Calculated properties

[detailed balance with unit sticking on rev-vdW-DF2] c-[C(CH2CH3)(SiH3)CHCHCHCH] adsorbed on NiSi2(111) with Si termination (remark: this method missed its lab check on binding energies): log₁₀ of the desorption rate coefficient in s⁻¹ at 200 °C = 9.9, log₁₀ of the desorption rate coefficient in s⁻¹ at 300 °C = 11.4, log₁₀ of the desorption rate coefficient in s⁻¹ at 400 °C = 12.4
[PBEsol] RuAl in No. 221, random distribution of ruthenium vacancies, 2.8 defects per 100 lattice sites, i.e. 6% of the Ru sublattice: root mean square deviation (RMSD) of atomic positions from the lattice sites = 0.02 Å, largest principal strain against the perfect crystal at equal volume (in any cell, uncertain by up to 2 points) = 0.1 %
[PBE0-D3(BJ)//ωB97X-D3(BJ)] gas-phase dissociative electron attachment e⁻ + SeEt2 → SeEt + C2H5⁻ (remark: not checked against measurements): thermochemical threshold at 0 K = 2.92 eV
[PBE0-D3(BJ)//ωB97X-D3(BJ)] the gas-phase dissociative ionization e⁻ + InH2(tBu) → InH2⁺ + tBu + 2 e⁻ (remark: not checked against measurements): thermochemical threshold at 0 K = 8.74 eV
[HSE06 on r2SCAN geometries] a-InGaZnO (In:Ga:Zn = 4:1:1), O atom (bonded to 3 In and 1 Ga at 1.87 to 2.41 Å), undefected host, quenched structure no. 3 (remark: such values missed their lab check; a learned potential made the glass): ¹⁷O quadrupolar coupling constant C_Q = 3.57 MHz
[rev-vdW-DF2] CNH2(ads) → CNH(ads) + H(ads) on NiAl(110) with mixed Al/Ni termination (remark: this method missed its lab check): E_TS − E_IS, with the adsorbed reactant as initial state = 1.28 eV
[RPBE] Nb in No. 229, interstitial C atom (remark: not checked against measurements): relative formation energy of C (most stable site = 0) = 0.00 eV
[optB86b-vdW] a stack of MoSe2, WSe2 and MoSe2 (bottom to top) in AbA CaC AcA stacking, sites lettered from the bottom, anions in capitals, strained to a common lattice (remark: not checked against measurements): vertical distance between the adjacent surface atomic planes of layers 1 and 2, counted from the bottom = 3.179 Å, vertical distance between the adjacent surface atomic planes of layers 2 and 3, counted from the bottom = 3.179 Å